Calculated properties

Formula, Space group, Functional, Result
In3Te4, C2/m, r2SCAN+rVV10, states at Fermi level with spin-orbit coupling 0.23 per eV per atom
VCoRuSn, "F-43m, cubic", r2SCAN, states at Fermi level with spin-orbit coupling 0.12 per eV per atom
Ca2Au2Bi, "Cmmm, orthorhombic", r2SCAN+rVV10, states at Fermi level with spin-orbit coupling 0.25 per eV per atom
Nb3V3Ir2, "Pmm2, orthorhombic", r2SCAN, states at Fermi level with spin-orbit coupling 0.57 per eV per atom; cohesive energy with spin-orbit coupling 6.18 eV/atom
Ta3V3Pt2, "Pmm2, orthorhombic", r2SCAN, states at Fermi level with spin-orbit coupling 0.70 per eV per atom; cohesive energy with spin-orbit coupling 6.31 eV/atom
Dy2NiSn6, "Cmmm, orthorhombic", r2SCAN, states at Fermi level with spin-orbit coupling 0.32 per eV per atom
CsThSe2, P63/mmc, r2SCAN+rVV10, states at Fermi level with spin-orbit coupling 0.67 per eV per atom
Mg2IrAl3, "P63/mmc, hexagonal", r2SCAN, states at Fermi level with spin-orbit coupling 0.40 per eV per atom; cohesive energy with spin-orbit coupling 3.91 eV/atom
Sc2HfAgN, "P4/mmm, tetragonal", r2SCAN, states at Fermi level with spin-orbit coupling 0.63 per eV per atom
MoFe2Pt8, "C2/m, monoclinic", r2SCAN, states at Fermi level with spin-orbit coupling 0.65 per eV per atom
PtSnGe, "F-43m, cubic", r2SCAN, states at Fermi level with spin-orbit coupling 0.32 per eV per atom
Cs2RbHgF6, Fm-3m, r2SCAN, states at Fermi level with spin-orbit coupling 0.65 per eV per atom
MgIr4Si6, "I-42m, tetragonal", r2SCAN, states at Fermi level with spin-orbit coupling 0.12 per eV per atom; cohesive energy with spin-orbit coupling 5.62 eV/atom
NdPt2B, "P6222, hexagonal", r2SCAN, states at Fermi level with spin-orbit coupling 0.24 per eV per atom
Ca6Al2Sb, "Immm, orthorhombic", r2SCAN, states at Fermi level with spin-orbit coupling 0.64 per eV per atom
Cs4IrH6, "R-3c, rhombohedral", r2SCAN+rVV10, states at Fermi level with spin-orbit coupling 0.19 per eV per atom
CoPt4, "R-3m, rhombohedral", r2SCAN, states at Fermi level with spin-orbit coupling 1.16 per eV per atom; cohesive energy with spin-orbit coupling 5.09 eV/atom
YbOsB4, "Pbam, orthorhombic", r2SCAN, states at Fermi level with spin-orbit coupling 0.58 per eV per atom
Tl3Mg2SbTe6, "C2/m, monoclinic", r2SCAN+rVV10, states at Fermi level with spin-orbit coupling 0.47 per eV per atom
Ni2Rh3Pt4, "C2/m, monoclinic", r2SCAN, states at Fermi level with spin-orbit coupling 1.14 per eV per atom; cohesive energy with spin-orbit coupling 5.11 eV/atom
Hf9Re4Si, "P63/mmc, hexagonal", r2SCAN, states at Fermi level with spin-orbit coupling 0.63 per eV per atom
La4MgIr, "F-43m, cubic", r2SCAN, states at Fermi level with spin-orbit coupling 0.81 per eV per atom; cohesive energy with spin-orbit coupling 4.34 eV/atom
Pu2Rh3As, "R-3m, rhombohedral", r2SCAN, states at Fermi level with spin-orbit coupling 0.81 per eV per atom
Pt4AuSe8, "F-43m, cubic", r2SCAN, states at Fermi level with spin-orbit coupling 0.42 per eV per atom